Simulation summary

Crystal; Symmetry; Case; Functional; Rigidity modulus [GPa]; Young modulus [GPa]
intermetallic CuAl₈; #139; -; DFT-r2SCAN; 50; 129
YRh3B2; P6/mmm; no spin; DFT-r2SCAN; 113; 291
intermetallic TiPt; #129; no spin; DFT-r2SCAN; 63.6; 169
Ba₄SnS₅ (barium tin sulfide); #79; -; r²SCAN+rVV10; 20; 53